First-principles data

Nb4NiP (I422) by r2SCAN+rVV10 -> net magnetic moment μ 0.00 μB per atom
Li2BiO2(OH) (Pm) by r2SCAN+D4 -> net magnetic moment μ 0.00 μB per atom
LaPSe$_2$S$_2$ (Pnnm, #58) by r2SCAN+rVV10 -> net magnetic moment μ 0.00 μB per atom
GeSi$_2$O$_6$ (P2$_1$/c, #14) by DFT (r2SCAN) -> net magnetic moment μ 0.00 μB per atom
MgPt$_3$H (Pm$\bar{3}$m, #221) by DFT (PBE) -> net magnetic moment μ 0.00 μB per atom
LaTiTaO6 (Cm) by r2SCAN+rVV10 -> net magnetic moment μ 0.00 μB per atom
Na$_2$AuGa (P6$_3$/mmc, #194) by DFT (r2SCAN) -> net magnetic moment μ 0.00 μB per atom
Sr$_4$NiAg (Pmc2$_1$, #26) by DFT (r2SCAN) -> net magnetic moment μ 0.00 μB per atom